Simulation summary

Crystal	System	Method	Remark	Result
splitting of CH₃CH* into co-products CH₃* and CH* on the (111) face of nickel	-	harmonic transition-state theory on r2SCAN+rVV10//rev-vdW-DF2	the same calculation in rev-vdW-DF2 missed its lab check on barriers	lg(k_fwd/s⁻¹) at 200 °C 2.0; lg(k_fwd/s⁻¹) at 300 °C 3.9; lg(k_fwd/s⁻¹) at 400 °C 5.2; lg(k_rev/s⁻¹) at 300 °C, site-normalised, unit coverages 2.7
reaction Ir(MeCp)(cod)* + O* → Ir(MeCp)* + cyclo[CH(O)CH2CH2CHCHCH2CH2CH]* on Ir(211)	cod: 1,5-cyclooctadiene	harmonic transition-state theory on rev-vdW-DF2	this method missed its lab check on barriers; a much lower path may exist	log10 k_fwd (s⁻¹ per site, unit coverages) at 200 °C -18.1; log10 k_fwd (s⁻¹ per site, unit coverages) at 300 °C -12.4; log10 k_fwd (s⁻¹ per site, unit coverages) at 400 °C -8.3; lg(k_rev/s⁻¹) at 300 °C, site-normalised, unit coverages -17.0
IrCl(CO)₃* + AlCl₃* → Ir(CO)₃* + AlCl₄* on IrAl(110) (Al/Ir termination)	-	harmonic transition-state theory on optB88-vdW//rev-vdW-DF2	the same calculation in rev-vdW-DF2 missed its lab check on barriers; only an estimate, as no saddle converged; further bonds break past the saddle	log10 k_fwd (s⁻¹ per site, unit coverages) at 200 °C 9.7; log10 k_fwd (s⁻¹ per site, unit coverages) at 300 °C 10.3; log10 k_fwd (s⁻¹ per site, unit coverages) at 400 °C 10.7; lg(k_rev/s⁻¹) at 300 °C, site-normalised, unit coverages 8.5
H-elimination step cyclo[C(CH₂CH₃)CH₂CH₂CH₂CHCH]* → cyclo[C(CH₂CH₃)CH₂CH₂CHCHCH]* + H* on an Mo(110) slab	-	harmonic transition-state theory on rev-vdW-DF2	this method missed its lab check on barriers	lg(k_fwd/s⁻¹) at 200 °C 12.0; lg(k_fwd/s⁻¹) at 300 °C 12.3; lg(k_fwd/s⁻¹) at 400 °C 12.5; lg(k_rev/s⁻¹) at 300 °C, site-normalised, unit coverages 5.3
splitting of RuH(PF₂)(PF₃)₂* into co-products RuH(PF₂)(PF₃)* and PF₃* on the (0001) face of ruthenium	-	harmonic transition-state theory on rev-vdW-DF2	this method missed its lab check on barriers; an earlier saddle may be higher	lg(k_fwd/s⁻¹) at 200 °C 6.4; lg(k_fwd/s⁻¹) at 300 °C 7.5; lg(k_fwd/s⁻¹) at 400 °C 8.3; lg(k_rev/s⁻¹) at 300 °C, site-normalised, unit coverages 6.7
AlF_ads + H_ads → Al_ads + HF_ads on the (111) surface of rhodium	-	harmonic transition-state theory on r2SCAN+rVV10//rev-vdW-DF2	the same calculation in rev-vdW-DF2 missed its lab check on barriers; only an estimate, as no saddle converged; the slab's lower magnetic state isn't used	log10 k_fwd (s⁻¹ per site, unit coverages) at 200 °C -13.2; log10 k_fwd (s⁻¹ per site, unit coverages) at 300 °C -8.5; log10 k_fwd (s⁻¹ per site, unit coverages) at 400 °C -5.1; lg(k_rev/s⁻¹) at 300 °C, site-normalised, unit coverages 12.8
the reaction Ta(N(CH3)2)4(NH2)* → Ta(N(CH3)2)4(NH)* + H* on N-terminated ε-TaN(10-11)	-	harmonic transition-state theory on optB88-vdW//rev-vdW-DF2	the same calculation in rev-vdW-DF2 missed its lab check on barriers	lg(k_fwd/s⁻¹) at 200 °C 6.9; lg(k_fwd/s⁻¹) at 300 °C 8.0; lg(k_fwd/s⁻¹) at 400 °C 8.7; lg(k_rev/s⁻¹) at 300 °C, site-normalised, unit coverages -6.3
splitting of OCHNCHC(O)O* into co-products CHNCHO* and CO₂* on the (111) face of copper	-	harmonic transition-state theory on optB88-vdW//rev-vdW-DF2	the same calculation in rev-vdW-DF2 missed its lab check on barriers	lg(k_fwd/s⁻¹) at 200 °C 4.6; lg(k_fwd/s⁻¹) at 300 °C 6.4; lg(k_fwd/s⁻¹) at 400 °C 7.6; lg(k_rev/s⁻¹) at 300 °C, site-normalised, unit coverages 7.1
reaction AlH3(N(CH3)3)* → AlH3* + N(CH3)3* on Al-terminated θ-CuAl2(001) precovered with 8.2 Cl per nm²	1.46 nm² surface supercell	harmonic transition-state theory on rev-vdW-DF2	this method missed its lab check on clean surfaces' barriers; the surface itself rearranges; no saddle, and the path may rise further; may be too fast, as any rise to the separated fragments isn't counted	lg(k_fwd/s⁻¹) at 200 °C -0.3; lg(k_fwd/s⁻¹) at 300 °C 2.2; lg(k_fwd/s⁻¹) at 400 °C 4.0
reaction SiCH2CHCH2* → CH2CHCH2* + Si* on Si-terminated IrSi(011) (axes b < a < c)	-	harmonic transition-state theory on rev-vdW-DF2	this method missed its lab check on barriers; only an estimate, as no saddle converged	lg(k_fwd/s⁻¹) at 200 °C 9.6; lg(k_fwd/s⁻¹) at 300 °C 10.5; lg(k_fwd/s⁻¹) at 400 °C 11.1; lg(k_rev/s⁻¹) at 300 °C, site-normalised, unit coverages 9.9
reaction cyclo[CH(Si)CHCHCHCH]* → (Cp)* + Si* on Si-terminated C54-TiSi2(111)	-	harmonic transition-state theory on rev-vdW-DF2	this method missed its lab check on barriers; the surface itself rearranges	lg(k_fwd/s⁻¹) at 200 °C 11.0; lg(k_fwd/s⁻¹) at 300 °C 11.6; lg(k_fwd/s⁻¹) at 400 °C 12.0; lg(k_rev/s⁻¹) at 300 °C, site-normalised, unit coverages 9.4
ligand dissociation (Al(CH₃CH(CH₂)CH₃)3F* → Al(CH₃CH(CH₂)CH₃)2F* + CH₃CH(CH₂)CH₃*) on the Al termination of RuAl(100)	-	harmonic transition-state theory on RPBE//rev-vdW-DF2	only an estimate, as no saddle converged	lg(k_fwd/s⁻¹) at 200 °C 5.6; lg(k_fwd/s⁻¹) at 300 °C 6.9; lg(k_fwd/s⁻¹) at 400 °C 7.9; lg(k_rev/s⁻¹) at 300 °C, site-normalised, unit coverages 4.7